{"compound": "Rh3 Sc1 Si7", "space_group": "No. 167", "system": "zinc-for-silicon substitution (Zn_Si) (9-fold site), substituted fraction x = 1/28", "method": "r2SCAN+SOC", "density of states within about 0.4 eV of the Fermi energy [states/eV per atom]": 0.136}
{"compound": "Al10 Mo1 Ni1", "space_group": "No. 148", "system": "rhodium-for-nickel substitution (Rh_Ni), substituted fraction x = 1/4", "method": "PBEsol", "density of states within about 0.4 eV of the Fermi energy [states/eV per atom]": 0.486}
{"compound": "As2 Bi2 Hf3 Zr1", "space_group": "No. 156", "method": "r2SCAN+SOC", "density of states within about 0.4 eV of the Fermi energy [states/eV per atom]": 0.288}
{"compound": "K3ScTa2O9", "space_group": "P-3m1", "method": "PBEsol", "density of states within about 0.4 eV of the Fermi energy [states/eV per atom]": 0.568}
{"compound": "B1 Pt2 Sr1", "space_group": "No. 153", "method": "r2SCAN", "density of states within about 0.4 eV of the Fermi energy [states/eV per atom]": 0.341}
{"compound": "Pt3 S1 Se3 Te2", "space_group": "No. 8", "system": "bromine-for-tellurium substitution (Br_Te) (site 2 of 2), substituted fraction x = 1/12", "method": "r2SCAN+D3(BJ)", "density of states within about 0.4 eV of the Fermi energy [states/eV per atom]": 0.280}
{"compound": "Ba2IrO6", "space_group": "P63mc", "system": "Rh substituting for Ir, 1 in 4", "method": "HSE06", "density of states within about 0.4 eV of the Fermi energy [states/eV per atom]": 0.207, "spin polarization ratio near the Fermi energy [%]": -95.86, "total magnetic moment per cell [μB]": 2, "highest spin magnetic moment among all atomic sites [μB]": 1.277}
{"compound": "Ga1 La1 Pd4", "space_group": "No. 65", "method": "TM", "density of states within about 0.4 eV of the Fermi energy [states/eV per atom]": 0.364}